Simulation summary

| compound | symmetry | system | method | remark | result |
|---|---|---|---|---|---|
| WSi2(112) surface reaction WOF4* → WOF3* + F* (tetragonal structure, Si-terminated slab, 14.5 at./nm² of preadsorbed F) | - | slab area 1.24 × 10⁻¹⁴ cm² per cell | harmonic transition-state theory on rev-vdW-DF2 | this method missed its lab check on clean surfaces' barriers; the layer has a lower arrangement that the search missed; the surface itself rearranges; the layer rearranges into a higher form than its reference, and a lower one may exist; may include a further rebuilding of the surface; may be too fast, as any rise to the separated fragments isn't counted | log10 of the reactive uptake coefficient at 300 °C, excluding site blocking by the layer -17.8 |
| near-interface Ge DB (three O back bonds) in nitrided GeO2 on Ge(001) | - | 5.1 Å into the amorphous GeO2 from interface 1, total charge 0, reaction: Ge• + H2O → Ge-OH + H | LC-ωPBE | one path at one site in one model; the released atom ends up bonded, not free; an end point may not be fully relaxed; more than one step, with one saddle converged; the path dips below its end; not checked against measurements | Ea,rev 1.72 eV |
| OCH3-functionalized α-cristobalite SiO2(101) (4.9 groups/nm²) | - | surface C atom (bonded to 3 H, and to C of the adsorbate; 2.0 Å above the adsorbate-free surface's top heavy atom) beside reacted InMe3 (split into C2H6In (on O) and C2H6 (with CH3 from the slab, with no bond to the surface)), adsorption density 0.61 nm⁻² | r²SCAN ΔSCF on r²SCAN+rVV10 geometries | its lab check passed, but had no case like this; other products may be lower | C 1s core ionization energy (relative to the vacuum level of the surface with no adsorbate, calibrated using one experimental peak) 289.85 eV |
| cubic yttrium sesquioxide | Ia-3 | substitutional Cu on the Y site, 6-coordinate Y site, mean Y–O bond length 2.28 Å, spin-only moments 1 μB (charge -1) and 0 μB (charge -2) | HISS | it has rearranged away from the named sites; such barriers missed their lab check, and real ones can be far lower | classical electron-capture energy barrier from the crossing of the configuration-coordinate curves, initial charge -1 0.09 eV; Marcus activation energy for electron capture by the defect in charge state -1 0.06 eV |
| amorphous In-Zn oxide (In:Zn = 5:1) | - | In atom (bonded to 5 O; 2.69 Å from the defect) at an O vacancy holding two H (charge +2; as one H on metal and a hydroxyl; the missing O was bonded to 3 In; nearest metals In at 1.9 Å, In at 2.2 Å, In at 2.7 Å, In at 3.1 Å and In at 3.3 Å) | r2SCAN | not checked against measurements; a learned potential made the glass; without the cell's charged background, about 0.2 eV higher per unit of positive charge; with the core hole its sign may differ | initial-state In 1s core-level shift (CLS) from the mean In binding energy in the defect-free film 0.14 eV; In 1s binding energy shift in the initial-state approximation, relative to the same atom without the defect 0.20 eV |
| Zr(C2H4)I3 on the Al-terminated (110) surface of D0₂₃ ZrAl3 | - | - | RPBE//rev-vdW-DF2 | the same calculation in rev-vdW-DF2 missed its lab check | formation energy (reference phases: Zr(s), CH4(g), HI(g), H2(g)) -3.02 eV |
| β-Si3N4(0001) with mixed NH2 (6.0 per nm²) and NH (6.0 per nm²) termination | - | reaction Ni(CO)4 → Ni(CO)3* + CO (neutral ligand's displacement), slab model with a 1.50 nm² lateral cell | r²SCAN+rVV10 | - | Ni–N distance for the bond formed in the reaction, in the product 2.09 angstrom |
| iridium (Ir) | Fm-3m | substitutional Al (Ir site) at the 1/2⟨110⟩ dislocation of 60° character, Burgers vector b = 1/2⟨110⟩, ξ = ⟨110⟩, glide on (111), linear defect density of 1 per 8.1 Å | PBEsol | - | distance of the lowest-energy site from the dislocation core centre 3.6 angstrom |